- antipolar Pbca Hf₀.₅Zr₀.₅O₂ (100) slab in vacuum (6 cation layers), indexed on a 10.0 × 5.2 × 5.1 Å cell, Hf and Zr in alternate planes, in-plane lattice relaxed, with areas as cut, bare: r²SCAN+rVV10 (remark: not checked against measurements) mean cation Bader charge QB in cation layer 1 from the surface, averaged over the upper and lower faces 2.58 e, mean cation Bader charge QB in cation layer 2 from the surface, averaged over the upper and lower faces 2.66 e, mean cation Bader charge QB in cation layer 3 from the surface, averaged over the upper and lower faces 2.67 e
- freestanding (001)-oriented HfO₂ thin film 6 cation layers thick, cut from the ferroelectric orthorhombic Pca2_1 phase, polar axis c, in-plane lattice relaxed, with areas as cut, with 1 × (OH⁻ added on the positive face and H⁺ added on the negative face) per 26 Å² cell: r²SCAN+rVV10 (remark: not checked against measurements) average net cation charge from Bader analysis in cation layer 1, counted from the face with positive bound charge 2.62 e, average net cation charge from Bader analysis in cation layer 2, counted from the face with positive bound charge 2.66 e, average net cation charge from Bader analysis in cation layer 3, counted from the face with positive bound charge 2.66 e, average net cation charge from Bader analysis in cation layer 4, counted from the face with positive bound charge 2.66 e, average net cation charge from Bader analysis in cation layer 5, counted from the face with positive bound charge 2.66 e, average net cation charge from Bader analysis in cation layer 6, counted from the face with positive bound charge 2.62 e